MoNb in Cmmm, orthorhombic, at 8 GPa by MACE-MPA-0 (machine-learned potential) (remark: without LO-TO splitting) => maximum zone-center phonon frequency (no LO-TO splitting) 253 1/cm
Cu3NbTi in I4mm, tetragonal by LDA => DOS within ~0.2 eV of E_F 0.666 states/eV per atom, highest spin magnetic moment among all atomic sites 0.000 Bohr magnetons
Ge2N4Si in P2_1/m, monoclinic by PBE+rVV10L (remark: doubtful: it includes the strain energy of another functional's geometry) => heat of formation -0.5 eV atom⁻¹
As2Cu2NiO7 in C2/c, monoclinic by r2SCAN => calculated E_g sampled on the k-grid (possibly larger than the full-zone gap, set to 0 when less than 0.1 eV) 0.00 eV